Computed values

In the lab, SrCO3 (Pnma) shows a bulk modulus of 58 GPa (strontianite, diamond-anvil direct volume measurement). BLYP gives strontianite (SrCO3) in Pnma a K_0 of 54 GPa.
As measured, SnSe (Pnma) has a shear modulus of 16 GPa (α), a Young's modulus of 39 GPa (α) and a Poisson's ratio of 0.37 (ultrasonic pulse echo). MS2 gives α-SnSe in Pnma a shear modulus (isotropic average) of 21.2 GPa, an isotropic Young's modulus of 52.7 GPa, a ν (polycrystalline) of 0.240, a C11 of 66.5 GPa, a C12 of 13.9 GPa and a C13 of 17.6 GPa.